Simulation summary

formula; space group; method; remark; enthalpy of formation [eV atom⁻¹]
Co₄PdNi; P-6m2, No. 187; HSE06; doubtful: it includes the strain energy of another functional's geometry; -0.07
Pb₂CdS₃; Immm, No. 71; PET-MAD-S 1.6 (machine-learned potential); -; -0.70